DFT results

monoclinic SbNTe (No. 14) was studied in rVV10 (remark: without LO-TO splitting), where its highest zone-center phonon equals 2277 cm⁻¹. orthorhombic Ga$_4$N$_3$As (No. 25) was studied in DFT-PBEsol (remark: without LO-TO splitting), where its highest zone-center phonon equals 600 cm⁻¹.